Sc5SeS4 [R-3m]
functional: r²SCAN
elongation of the equilibrium crystal habit: 1
flatness of the equilibrium crystal habit: 1
fraction of the Wulff shape covered by the predominant {hkl} family: 100 %
weighted surface energy of the Wulff shape: 0.60 J/m^2
E_f of a 5 nm nanoparticle: -1.947 eV atom⁻¹
sphericity Ψ of the equilibrium particle shape: 0.81

C16 Zr2Ni
functional: r²SCAN
elongation of the equilibrium crystal habit: 1.02
flatness of the equilibrium crystal habit: 1
fraction of the Wulff shape covered by the predominant {hkl} family: 38.3 %
weighted surface energy of the Wulff shape: 1.89 J/m^2
E_f of a 5 nm nanoparticle: -0.039 eV atom⁻¹
sphericity Ψ of the equilibrium particle shape: 0.97